DFT results

[r2SCAN meta-GGA] ZrTi5Mn4 [P4/mmm, No. 123]: ρλ along the worst axis = 27.4 ×10⁻¹⁶ Ω m², charge-current spin polarization P_j = -20 %
[r2SCAN meta-GGA] La2Ni2In3 [C2/m, No. 12] (remark: metallic, and in good metals electrons carry most of the heat): B/G = 2.78, longitudinal acoustic velocity = 3.75 km s⁻¹, shear sound velocity = 1.85 km s⁻¹, average speed of sound = 2.08 km s⁻¹, Debye temperature T_D = 219 K, theoretical minimum κ_L = 0.52 W/(m K)
[r2SCAN+U+rVV10] CrVO2Br2 [Pmm2, No. 25]: n(Br 4p) per atom summed over filled states = 5.3, normalized first moment of the occupied Br 4p projected density of states about the VBM = -2.77 eV
[r2SCAN+rVV10] La2In5Bi5 [C2/m, No. 12]: Fermi-level density of states g(E_F) in the presence of SOC = 0.33 per eV per atom
[r2SCAN meta-GGA] RbCoPu2S4 [Cmcm, No. 63]: net magnetic moment μ = 0.00 μ_B/atom
[r2SCAN+rVV10] BiNi2Te2 [R-3m, No. 166]: ε′(633 nm) = -4.0, absorptive part ε_2 of the complex permittivity for 633 nm light = 14
[r2SCAN meta-GGA] Ti12AgIn3 [P4/mmm, No. 123]: ρλ along the worst axis = 46.9 ×10⁻¹⁶ Ω m², charge-current spin polarization P_j = 35 %
[r2SCAN meta-GGA] Y6Ru2Ga [Immm, No. 71]: ρλ along the worst axis = 40.3 ×10⁻¹⁶ Ω m²
[r2SCAN meta-GGA] Sr2ZnIn3 [Cm, No. 8]: electronic DOS at the Fermi energy = 0.32 per eV per atom
[r2SCAN meta-GGA] tetragonal CrB [I41/amd] (remark: metallic, and in good metals electrons carry most of the heat): B/G = 1.12, longitudinal acoustic velocity = 9.71 km s⁻¹, shear sound velocity = 6.20 km s⁻¹, average speed of sound = 6.81 km s⁻¹, Debye temperature T_D = 1004 K, theoretical minimum κ_L = 3.0 W/(m K)
[r2SCAN+rVV10] NaCuIn2Se4 [I-4, No. 82]: mean Bader atomic volume of sodium = 9.8 Å3, mean Bader atomic volume of copper = 16.1 Å3, mean Bader atomic volume of indium = 21.8 Å3, mean Bader atomic volume of selenium = 36.4 Å3
[r2SCAN+rVV10] BaCa5As4 [C2/m]: elastic constant C44 = 27.2 GPa, elastic constant C55 = 11.3 GPa, elastic constant C66 = 27.6 GPa, elastic constant C15 = -4.4 GPa, elastic constant C25 = -0.9 GPa, elastic constant C35 = -1.1 GPa